Calculated properties

crystal & symmetry & theory & remark & energy of mixing from Ni4GeSi3 and Co4GeSi3 in the Amm2 structure [meV/atom] \\
\hline
CoNi3GeSi3 & Imm2 & AM05 & doubtful: it includes the strain energy of another functional's geometry & -30.71 \\